First-principles data

compound  symmetry  theory  remark  result
Sr4As  Pm-3m, cubic  HSE06 hybrid DFT  -  shear modulus (Hill average) 11.42 GPa; Young's modulus (Hill average) 28.90 GPa; elastic constant C11 44.24 GPa; elastic constant C12 8.70 GPa; elastic constant C44 8.43 GPa; Poisson's ratio (Hill average) 0.266
Cd3Be2Se5  R3m, rhombohedral  MACE-MPA-0 (machine-learned potential)  -  shear modulus (Hill average) 17.20 GPa; Young's modulus (Hill average) 46.54 GPa; elastic constant C11 74.05 GPa; elastic constant C12 39.50 GPa; elastic constant C13 34.36 GPa; elastic constant C33 115.5 GPa
Al4SeS3Cl4  P3m1, trigonal  rVV10  -  shear modulus (Hill average) 14.13 GPa; Young's modulus (Hill average) 36.35 GPa; elastic constant C11 84.01 GPa; elastic constant C12 26.24 GPa; elastic constant C13 7.78 GPa; elastic constant C33 34.38 GPa
Zr4STe7  P3m1, trigonal  r2SCAN+rVV10  -  shear modulus (Hill average) 15.79 GPa; Young's modulus (Hill average) 40.44 GPa; elastic constant C11 92.14 GPa; elastic constant C12 32.99 GPa; elastic constant C13 11.55 GPa; elastic constant C33 30.29 GPa
SrMgAgSi2  I-4m2  PET-OMat-S (machine-learned potential)  -  shear modulus (Hill average) 43.86 GPa; Young's modulus (Hill average) 105.4 GPa; elastic constant C11 109.8 GPa; elastic constant C12 24.50 GPa; elastic constant C13 34.13 GPa; elastic constant C33 126.7 GPa
Sb2SSe2  Pnnm  DFT (PBEsol)  -  shear modulus (Hill average) 21.82 GPa; Young's modulus (Hill average) 55.53 GPa; highest zone-centre vibration of the computed cell 246.5 cm⁻¹; Poisson's ratio (Hill average) 0.272; longitudinal speed of sound in a polycrystal 3.559 km/s; transverse speed of sound in a polycrystal 1.991 km/s
AgSbTe  C2/c, monoclinic  PET-OMat-S (machine-learned potential)  -  shear modulus (Hill average) 11.32 GPa; Young's modulus (Hill average) 28.57 GPa; Poisson's ratio (Hill average) 0.262; longitudinal speed of sound in a polycrystal 2.292 km/s; transverse speed of sound in a polycrystal 1.302 km/s; elastic Debye temperature 139.3 K
ZnRa2F6  P-3m1, trigonal  DFT (PBEsol)  -  shear modulus (Hill average) 31.82 GPa; Young's modulus (Hill average) 83.44 GPa; elastic constant C11 116.0 GPa; elastic constant C12 51.90 GPa; elastic constant C13 54.21 GPa
ScYAs2O8  I-4m2, tetragonal  MACE-MPA-0 (machine-learned potential)  -  shear modulus (Hill average) 58.81 GPa; Young's modulus (Hill average) 153.7 GPa; elastic constant C11 215.8 GPa; elastic constant C12 47.10 GPa; elastic constant C13 97.59 GPa; elastic constant C33 326.3 GPa
Ni2SnO4  Fd-3m  MACE-MPA-0 (machine-learned potential)  not the ground state  shear modulus (Hill average) 53.74 GPa; Young's modulus (Hill average) 146.1 GPa; elastic constant C11 221.2 GPa; elastic constant C12 148.2 GPa; elastic constant C44 69.69 GPa; highest zone-centre vibration of the computed cell 619.5 cm⁻¹
GaZn3Mn4Ge4  Amm2, orthorhombic  MACE-MPA-0 (machine-learned potential)  -  shear modulus (Hill average) 39.68 GPa; Young's modulus (Hill average) 102.6 GPa; highest zone-centre vibration of the computed cell 213.0 cm⁻¹; energy of mixing from MnGaGe and MnZnGe in the I4/mmm structure 3.570 meV/atom; Poisson's ratio (Hill average) 0.293; longitudinal speed of sound in a polycrystal 4.334 km/s
ZnMg4S2TeSe2  Cm, monoclinic  DFT (PBEsol)  -  shear modulus (Hill average) 17.18 GPa; Young's modulus (Hill average) 46.33 GPa; highest zone-centre vibration of the computed cell 361.1 cm⁻¹; energy of mixing from Mg4ZnS2Se3 and Mg4ZnS2Te3 in the Imm2 structure 12.52 meV/atom; Poisson's ratio (Hill average) 0.349; longitudinal speed of sound in a polycrystal 4.664 km/s